Calculations on the neutral V_{Cr} defect in Ti3Cr2C2N3 [R-3m, #166] (40-atom host supercell) with r2SCAN meta-GGA yield a density of states within about 0.4 eV of the Fermi level of 0.277 states/eV per atom, a spin polarisation near the Fermi level of 30.26 %, a net spin moment of the cell of 17.54 μB and a largest spin moment on one atom of 2.405 μB.
With r2SCAN+D3(BJ)+SOC, we obtain for the neutral V_{Ag} defect in AgIn3As2Se2 [P-4m2, #115] (vs. pure elements, 32 atoms/cell) a formation energy of 0.8 eV.